Computed values

the reactant complex of the gas-phase addition Mo((CH3)3CN)2Cl2 + CH3OH → Mo((CH3)3CNH)((CH3)3CN)(CH3O)Cl2, singlet; PBE0-D3(BJ)//ωB97X-D3(BJ) (remark: not checked against measurements); relative enthalpy at 298 K (vs. separated reactants): -44.4 kJ mol⁻¹
intermediate formed when NiCl<sub>2</sub> undergoes gas-phase ligand exchange with Ga(CH<sub>3</sub>)<sub>3</sub> to yield Ni(CH<sub>3</sub>)Cl and Ga(CH<sub>3</sub>)<sub>2</sub>Cl, S = 1, with both the original and the newly formed bonds; r2SCAN-D4//ωB97X-D3(BJ) (remark: not checked against measurements); relative enthalpy at 298 K (vs. separated reactants): -99.9 kJ mol⁻¹
pre-reaction complex of the gas-phase protolysis ZrCl4 + (CH3)2NNH2 → Zr(CH3N(CH3)NH)Cl3 + HCl, spin multiplicity 1; PW6B95-D3(BJ)//ωB97X-D3(BJ) (remark: not checked against measurements); relative enthalpy at 298 K (vs. separated reactants): -104.2 kJ mol⁻¹
intermediate of the gas-phase ligand exchange Ir(acac)(cod) + AlCl3 → Ir(cod)Cl + Al(acac)Cl2, singlet, with both the old and the new bonds; acac: acetylacetonate, cod: 1,5-cyclooctadiene; PW6B95-D3(BJ)//ωB97X-D3(BJ) (remark: not checked against measurements); relative enthalpy at 298 K (vs. separated reactants): -150.2 kJ mol⁻¹
complex formed between Zn(CH<sub>3</sub>)<sub>2</sub> and NH<sub>2</sub> prior to the gas-phase abstraction yielding Zn(CH<sub>2</sub>)(CH<sub>3</sub>) and NH<sub>3</sub>, doublet state; PW6B95-D3(BJ)//ωB97X-D3(BJ) (remark: not checked against measurements); relative enthalpy at 298 K (vs. separated reactants): -54.5 kJ mol⁻¹
post-reaction complex of the ligand exchange SnCl<sub>2</sub> + SiH<sub>2</sub>I<sub>2</sub> → SnClI + SiH<sub>2</sub>ClI in the gas phase, 2S+1 = 1; r2SCAN-D4//ωB97X-D3(BJ) (remark: not checked against measurements); relative enthalpy at 298 K (vs. separated reactants): -49.2 kJ mol⁻¹
reactant complex (RC) for the ligand-exchange reaction Co(CH<sub>2</sub>CHCH<sub>2</sub>)(CO)<sub>3</sub> + Al(CH<sub>3</sub>)<sub>3</sub> → Co(CH<sub>3</sub>)(CO)<sub>3</sub> + Al(CH<sub>2</sub>CHCH<sub>2</sub>)(CH<sub>3</sub>)<sub>2</sub> in the gas phase, 2S+1 = 1; ωB97M-V//ωB97X-D3(BJ) (remark: not checked against measurements); relative enthalpy at 298 K (vs. separated reactants): -32.6 kJ mol⁻¹
post-reaction complex of the ligand exchange Sn(CH<sub>3</sub>)<sub>4</sub> + BH<sub>3</sub> → SnH(CH<sub>3</sub>)<sub>3</sub> + BH<sub>2</sub>CH<sub>3</sub> in the gas phase, 2S+1 = 1; ωB97M-V//ωB97X-D3(BJ) (remark: not checked against measurements); relative enthalpy at 298 K (vs. separated reactants): -70.3 kJ mol⁻¹
product complex of the gas-phase protolysis MnCp2 + HCl → MnCpCl + CpH, sextet; r2SCAN-D4//ωB97X-D3(BJ) (remark: not checked against measurements; a ground state's spin is unsure); relative enthalpy at 298 K (vs. separated reactants): -90.4 kJ mol⁻¹
reactant complex of the gas-phase protolysis TaH2Cp2F + HF → TaHCp2F2 + H2, 2S+1 = 1; ωB97M-V//ωB97X-D3(BJ) (remark: not checked against measurements); relative enthalpy at 298 K (vs. separated reactants): -54.4 kJ mol⁻¹
reactant complex (RC) for the ligand-exchange reaction Hf(CH<sub>3</sub>)I<sub>3</sub> + Al(CH<sub>3</sub>)<sub>3</sub> → Hf(CH<sub>3</sub>)<sub>2</sub>I<sub>2</sub> + Al(CH<sub>3</sub>)<sub>2</sub>I in the gas phase, 2S+1 = 1; r2SCAN-D4//ωB97X-D3(BJ) (remark: not checked against measurements); relative enthalpy at 298 K (vs. separated reactants): -70.2 kJ mol⁻¹
gas-phase adduct of IrCl(CO)<sub>2</sub> with CH<sub>3</sub>CH<sub>2</sub>I preceding oxidative addition to form Ir(C<sub>2</sub>H<sub>5</sub>)ClI(CO)<sub>2</sub>, 2S+1 = 1; PW6B95-D3(BJ)//ωB97X-D3(BJ) (remark: not checked against measurements); relative enthalpy at 298 K (vs. separated reactants): -98.5 kJ mol⁻¹
intermediate of the gas-phase reaction Ru(C2H5)Cp(CO)2 + Si(OH)(OSiH3)3 → Ru(C2H5)(OH)(CO)2 + Si(OSiH3)3(cyclo[CHCHCHCHCH]), singlet, with both the old and the new bonds; second reactant: a molecular model of a lone silanol; surface modeled: silica; r2SCAN-D4//ωB97X-D3(BJ) (remark: not checked against measurements); relative enthalpy at 298 K (vs. separated reactants): 113.7 kJ mol⁻¹
an intermediate of the gas-phase protolysis MoO(NH2)3Cl + NH3 → MoO(NH2)4 + HCl, singlet, whose only reacting bonds are the old H-N and the new Mo-N, off the path; ωB97M-V//ωB97X-D3(BJ) (remark: not checked against measurements); relative enthalpy at 298 K (vs. separated reactants): 23.7 kJ mol⁻¹
an intermediate of the gas-phase insertion ScBr3 + SiF2 → Sc(SiBrF2)Br2, singlet, with both the old and the new bonds; PBE0-D3(BJ)//ωB97X-D3(BJ) (remark: not checked against measurements); relative enthalpy at 298 K (vs. separated reactants): -97.9 kJ mol⁻¹
intermediate of the gas-phase reaction CoCp(CO)2 + SiF(OSiH3)3 → CoF(CO)2 + Si(OSiH3)3(cyclo[CHCHCHCHCH]), singlet, with both the old and the new bonds; second reactant: a molecular model of a fluoride; surface modeled: silica; PBE0-D3(BJ)//ωB97X-D3(BJ) (remark: not checked against measurements); relative enthalpy at 298 K (vs. separated reactants): 199.3 kJ mol⁻¹
pre-reactive complex of the abstraction Ga(C<sub>2</sub>H<sub>5</sub>)<sub>3</sub> + O → Ga(C<sub>2</sub>H<sub>4</sub>)(C<sub>2</sub>H<sub>5</sub>)<sub>2</sub> + OH in the gas phase, triplet electronic state; PBE0-D3(BJ)//ωB97X-D3(BJ) (remark: not checked against measurements); relative enthalpy at 298 K (vs. separated reactants): -154.3 kJ mol⁻¹
MoO<sub>2</sub>Cl<sub>2</sub>···CH<sub>3</sub>SH precursor complex on the gas-phase protolysis pathway to MoO<sub>2</sub>(CH<sub>3</sub>S)Cl + HCl, 2S+1 = 1; PW6B95-D3(BJ)//ωB97X-D3(BJ) (remark: not checked against measurements); relative enthalpy at 298 K (vs. separated reactants): -32.9 kJ mol⁻¹
the product complex of the gas-phase ligand exchange RhF6 + Zn(C2H5)2 → Rh(C2H5)F5 + Zn(C2H5)F, quartet; ωB97M-V//ωB97X-D3(BJ) (remark: not checked against measurements); relative enthalpy at 298 K (vs. separated reactants): -563.3 kJ mol⁻¹
reactant complex (RC) for the ligand-exchange reaction ScCl<sub>3</sub> + SiF<sub>4</sub> → ScCl<sub>2</sub>F + SiClF<sub>3</sub> in the gas phase, 2S+1 = 1; PW6B95-D3(BJ)//ωB97X-D3(BJ) (remark: not checked against measurements); relative enthalpy at 298 K (vs. separated reactants): -47.9 kJ mol⁻¹
post-reaction complex of the ligand exchange RuOF<sub>4</sub> + AlH(CH<sub>3</sub>)<sub>2</sub> → RuH(O)F<sub>3</sub> + Al(CH<sub>3</sub>)<sub>2</sub>F in the gas phase, 2S+1 = 1; ωB97M-V//ωB97X-D3(BJ) (remark: not checked against measurements); relative enthalpy at 298 K (vs. separated reactants): -352.3 kJ mol⁻¹
reactant complex of the gas-phase ligand exchange Rh(Me-amd)(CO)2 + AlCl3 → RhCl(CO)2 + Al(Me-amd)Cl2, singlet; Me-amd: N,N'-dimethylacetamidinate; r2SCAN-D4//ωB97X-D3(BJ) (remark: not checked against measurements); relative enthalpy at 298 K (vs. separated reactants): -161.2 kJ mol⁻¹
encounter complex of YCl<sub>3</sub> and CH<sub>3</sub>CH(CH<sub>3</sub>)OH in the gas-phase protolysis yielding Y(CH<sub>3</sub>CH(CH<sub>3</sub>)O)Cl<sub>2</sub> and HCl, 2S+1 = 1; r2SCAN-D4//ωB97X-D3(BJ) (remark: not checked against measurements); relative enthalpy at 298 K (vs. separated reactants): -144.2 kJ mol⁻¹
reactant complex of the gas-phase abstraction Ni(Me-amd)2 + OH → Ni(CH3NC(CH3)NCH2)(Me-amd) + H2O, doublet; Me-amd: N,N'-dimethylacetamidinate; ωB97M-V//ωB97X-D3(BJ) (remark: not checked against measurements); relative enthalpy at 298 K (vs. separated reactants): -151.8 kJ mol⁻¹
intermediate of the gas-phase ligand exchange AlH(C2H5)2 + AlH3 → AlH2(C2H5) + AlH2(C2H5), spin multiplicity 1, containing both the breaking and the forming bonds; r2SCAN-D4//ωB97X-D3(BJ) (remark: not checked against measurements); relative enthalpy at 298 K (vs. separated reactants): -131.8 kJ mol⁻¹
reactant complex of the gas-phase addition Mo((CH3)3CN)2Cl2 + BH3 → MoH(BH2NC(CH3)3)((CH3)3CN)Cl2, 2S+1 = 1; ωB97M-V//ωB97X-D3(BJ) (remark: not checked against measurements); relative enthalpy at 298 K (vs. separated reactants): -72.3 kJ mol⁻¹
pre-reaction complex of the gas-phase protolysis RuClF(CO)3 + HF → RuF2(CO)3 + HCl, spin multiplicity 1; ωB97M-V//ωB97X-D3(BJ) (remark: not checked against measurements); relative enthalpy at 298 K (vs. separated reactants): -92.6 kJ mol⁻¹
intermediate formed when B(CH<sub>2</sub>CH<sub>3</sub>)(CH<sub>3</sub>)<sub>2</sub> undergoes gas-phase ligand exchange with Zn(C<sub>2</sub>H<sub>5</sub>)<sub>2</sub> to yield B(CH<sub>2</sub>CH<sub>3</sub>)<sub>2</sub>(CH<sub>3</sub>) and Zn(C<sub>2</sub>H<sub>5</sub>)(CH<sub>3</sub>), spin multiplicity 1, containing both the breaking and the forming bonds; PW6B95-D3(BJ)//ωB97X-D3(BJ) (remark: not checked against measurements); relative enthalpy at 298 K (vs. separated reactants): -3.7 kJ mol⁻¹
BBr<sub>3</sub>···(CH<sub>3</sub>)<sub>3</sub>CNH<sub>2</sub> precursor complex on the gas-phase protolysis pathway to BBr<sub>2</sub>NHC(CH<sub>3</sub>)<sub>3</sub> + HBr, 2S+1 = 1; r2SCAN-D4//ωB97X-D3(BJ) (remark: not checked against measurements); relative enthalpy at 298 K (vs. separated reactants): -112.5 kJ mol⁻¹
post-reaction complex of the ligand exchange HfH<sub>3</sub>(CH<sub>3</sub>O) + SiH<sub>4</sub> → HfH<sub>4</sub> + SiH<sub>3</sub>OCH<sub>3</sub> in the gas phase, 2S+1 = 1; r2SCAN-D4//ωB97X-D3(BJ) (remark: not checked against measurements); relative enthalpy at 298 K (vs. separated reactants): 59.6 kJ mol⁻¹
the product complex of the gas-phase protolysis ZrHF3 + H2 → ZrH2F2 + HF, singlet; PBE0-D3(BJ)//ωB97X-D3(BJ) (remark: not checked against measurements); relative enthalpy at 298 K (vs. separated reactants): 183.7 kJ mol⁻¹
reactant complex (RC) for the ligand-exchange reaction TaH<sub>2</sub>I<sub>3</sub> + BH<sub>3</sub> → TaH<sub>3</sub>I<sub>2</sub> + BH<sub>2</sub>I in the gas phase, 2S+1 = 1; ωB97M-V//ωB97X-D3(BJ) (remark: not checked against measurements); relative enthalpy at 298 K (vs. separated reactants): -172.9 kJ mol⁻¹